We ran DFT-PBEsol on interstitial O next to a vacancy of Al in Al5Mo [R-3c] (vacancy on the 12c Al site, in a hole beside the vacant site) (remark: not checked against measurements) and found that its relative formation energy of O (most stable site = 0) under extreme Al-rich conditions, at which a native defect forms at no energy cost is 1.06 eV, its relative formation energy of O (most stable site = 0) under extreme Mo-rich conditions, at which a native defect forms at no energy cost is 0.54 eV and its formation energy relative to the most stable O site, at the midpoint of the chemical potential range is 0.80 eV.